Computed values

PBEsol predicts that LaTiC (#59) (using the LaScC cell parameters) (remark: doubtful) has a Drude plasma energy ħω_p averaged over directions of 2.841 eV.
BEEF-vdW gives VW3CN3 (#187) a mean atomic volume of 10.0 Å³/atom.
MACE-MPA-0 (machine-learned potential) predicts that Hf4AlB2Te (P-6m2) has a softest optical mode frequency at q = 0 (negative if unstable) of 59.28 1/cm.
PET-MAD-S 1.6 (machine-learned potential) predicts that Hf4RhAg (#123) has a formation energy from the elements of -0.37 eV/atom.
PET-OMat-S (machine-learned potential) gives Ge3SeTe2 (#156) a formation energy from the elements of -0.13 eV/atom.
r2SCAN gives MgZr3 (I4/mmm) (-0.75% biaxial strain in the (001) plane) a strain component in the direction normal to (001) of 0.626 %.
PBEsol gives La2CuAu (Amm2) a softest optical mode frequency at q = 0 (negative if unstable) of 66.86 1/cm and a mean free path le of conduction electrons at 300 K of 3.456 nm.
PBEsol gives Cd3Al2O6 (#139) (at a pressure of 6 GPa) a DOS near EF (about ±0.4 eV) of 0.038 states/eV per atom.